DFT results

compound & system & method & remark & E$_{a}$ for desorption of the gaseous product (Arrhenius, 250 °C) [eV] & log10 k in s⁻¹ for the product desorption step at 250 °C \\
\hline
amorphous Al$_{2}$O$_{3}$ with 7.2 OH/nm² & reaction O-H* + Hf(NO3)4 → O-Hf(NO3)3* + HNO3, 1.11 nm² periodic slab, gas held at 10 Pa & transition-state theory on rev-vdW-DF2//r2SCAN+rVV10 & not checked against measurements; one patch of a glass that a learned potential made; other bonds change too; the slab has a lower form & 0.43 & 12.5 \\